Simulation summary

[r2SCAN+rVV10] Bi₂PbRb₂ [C2/m]: energy above hull = 19 meV/atom, cohesive energy = 2.37 eV/atom, density = 6.53 g/cm³, formation energy with spin-orbit coupling = -0.415 eV/atom
[r2SCAN+U+rVV10] I₃Mo [P6₃/mcm]: mean spins with what they induce (Mo) = 3 μB
[DFT-r2SCAN] CaIn₆Pt₄ [P6̄m2]: reflectance (450 nm) = 49 %, reflectance (550 nm) = 66 %, reflectance (633 nm) = 71 %, reflectance (650 nm) = 71 %
[DFT-r2SCAN] Mn3Sb2 [R-3m]: formation energy = -0.11 eV/atom
[DFT-r2SCAN] Ba4CaNb3O12 [Im-3m]: interband ε2 (0.5 eV) = 0.23, interband ε2 (0.75 eV) = 0.00, interband ε2 (1 eV) = 0.06, interband ε2 (1.25 eV) = 0.97, interband ε2 (1.5 eV) = 0.97, interband ε2 (2 eV) = 0.03
[r2SCAN+rVV10] MgRb₂Te₄U [P2/m]: mean Bader basin volume (Rb) = 29.8 Å³, mean Bader basin volume (Mg) = 7.3 Å³, mean Bader basin volume (U) = 23.0 Å³, mean Bader basin volume (Te) = 49.7 Å³
[r2SCAN+rVV10 shifted to the HSE06 gap] HoSe₄U [C2/m]: refractive index at 589 nm (at 4° from a) = 2.96, refractive index at 589 nm (along b) = 3.46, refractive index at 589 nm (nearly perpendicular to the ab plane) = 3.71
[DFT-r2SCAN] BaSrYBiO6 [P222]: formation energy = -2.65 eV/atom
[DFT-r2SCAN] AuRh₂Sc₆ [Immm]: mean Bader basin volume (Sc) = 14.4 Å³, mean Bader basin volume (Rh) = 29.3 Å³, mean Bader basin volume (Au) = 38.2 Å³
[r2SCAN+rVV10] Au₂S₃Si [Cmc2₁]: bulk over shear modulus = 1.93, longitudinal sound speed = 2.70 km/s, transverse sound speed = 1.49 km/s, mean sound speed = 1.66 km/s, Debye temperature = 176 K, minimum lattice thermal conductivity = 0.40 W/(m K)
[r2SCAN+U+rVV10] C₂H₁₂Fe₂N₂O₁₀P₂ [P2₁/c]: gap slope with pressure = 5.8 meV/GPa, computed gap slope with log volume = -0.33 eV, computed least direct gap slope with log volume = -0.40 eV, log moment slope with log volume = 0.04, hydrostatic bulk modulus = 57.0 GPa
[DFT-r2SCAN] AgAu₂BaZn₂ [P3̄m1]: mean Bader charge (Ba) = 1.32 e, mean Bader charge (Ag) = -0.01 e, mean Bader charge (Au) = -0.99 e, mean Bader charge (Zn) = 0.33 e
[DFT-r2SCAN] Yb3Pd2Ga9 [Immm]: interband ε2 (0.5 eV) = 67, interband ε2 (0.75 eV) = 49, interband ε2 (1 eV) = 32, interband ε2 (1.25 eV) = 33, interband ε2 (1.5 eV) = 29, interband ε2 (2 eV) = 30
[DFT-r2SCAN] Ca2Zn2Ga [C2/m]: bulk modulus = 45 GPa
[r2SCAN+rVV10] C₈H₈BrNO [P1̄]: electrons per atom (filled shells, N 2p) = 3.2, band centre from the valence band top (filled shells, N 2p) = -4.21 eV, electrons per atom (filled shells, Br 4p) = 5.0, band centre from the valence band top (filled shells, Br 4p) = -2.41 eV
[r2SCAN+rVV10] Cl₇Cs₂KPb₂ [I4/mmm]: mean Bader charge (Cs) = 0.89 e, mean Bader charge (K) = 0.93 e, mean Bader charge (Pb) = 1.30 e, mean Bader charge (Cl) = -0.76 e
[r2SCAN+rVV10 shifted to the HSE06 gap] LaNO₅Pb [Cm]: refractive index at 589 nm (at 26° from a) = 1.95, refractive index at 589 nm (at 33° from c) = 2.10, refractive index at 589 nm (along b) = 2.13
[DFT-r2SCAN] Ti4Ni2O [Fd-3m]: hydrostatic bulk modulus = 171 GPa
[DFT-r2SCAN] IrCu4Zn3 [Immm]: states at the Fermi level per eV per atom of its element (Ir 5d) = 0.54, states at the Fermi level per eV per atom of its element (Cu 3d) = 0.077, states at the Fermi level per eV per atom of its element (Zn 3d) = 0.009
[r2SCAN+rVV10] C₁₀H₆Cl₄CuI₂N₂ [C2/m]: mean Bader basin volume (Cu) = 10.9 Å³, mean Bader basin volume (C) = 9.9 Å³, mean Bader basin volume (N) = 11.9 Å³, mean Bader basin volume (H) = 6.1 Å³, mean Bader basin volume (I) = 44.6 Å³, mean Bader basin volume (Cl) = 28.8 Å³
[r2SCAN+rVV10] Pb₆S₅ [C2/m]: bulk modulus = 48 GPa
[r2SCAN+U] Fe₉Ga₇O₂₄ [P1]: elastic constant (C44) = 77.8 GPa, elastic constant (C55) = 58.4 GPa, elastic constant (C66) = 91.1 GPa, elastic constant (C14) = -1.8 GPa, elastic constant (C15) = 1.6 GPa, elastic constant (C16) = -2.2 GPa
[DFT-r2SCAN] enargite-type Cu₃PS₄: elastic constant (C44) = 34.0 GPa, elastic constant (C55) = 35.5 GPa, elastic constant (C66) = 36.2 GPa
[DFT-r2SCAN] Sc3Ag [Imma]: field gradient Vzz (Ag) = 5.16 ×10²¹ V/m², field gradient's asymmetry (Ag) = 0.55
[r2SCAN+rVV10] B₂BaSe₄ [Cccm]: mean Bader charge (Ba) = 1.49 e, mean Bader charge (B) = 0.85 e, mean Bader charge (Se) = -0.80 e
[DFT-r2SCAN] SrS3O10 [P21/c]: elastic constant (C44) = 18.9 GPa, elastic constant (C55) = 14.5 GPa, elastic constant (C66) = 8.8 GPa, elastic constant (C15) = -4.9 GPa, elastic constant (C25) = -0.6 GPa, elastic constant (C35) = -1.1 GPa
[DFT-r2SCAN] Al₃GaLa₂Zn₄ [P4̄m2]: colour CIELAB (L*) = 81, colour CIELAB (a*) = 1, colour CIELAB (b*) = 1, colour CIELAB (C*) = 1
[DFT-r2SCAN] AlLa₅O₁₃Si₂ [Pm]: mean Bader charge (La) = 2.21 e, mean Bader charge (Al) = 2.54 e, mean Bader charge (Si) = 3.30 e, mean Bader charge (O) = -1.55 e
[DFT-r2SCAN] F₆Li₂Ti [P4₂/mnm]: distance to the next valence band = 0.04 eV
[r2SCAN+rVV10] CoK₂S₄Ti [Fddd]: electron mass (along a) = 0.73 m_e
[r2SCAN+rVV10] AuBaLiS₂ [P2/c]: field gradient Vzz (Li) = 0.102 ×10²¹ V/m², field gradient's asymmetry (Li) = 0.18, quadrupole coupling size (Li) = 0.099 MHz, highest NQR line (Li) = 0.050 MHz, field gradient Vzz (Ba) = 5.95 ×10²¹ V/m², field gradient's asymmetry (Ba) = 0.02
[r2SCAN shifted to the HSE06 gap+SOC] HgPoCl [C2/m]: computed onset above band gap = 0.20 eV, onset of direct absorption at 10 per μm = 0.85 eV, direct absorption at 589 nm = 28 per μm, efficiency of an ideal solar cell 0.5 μm thick by direct absorption = 17.2 %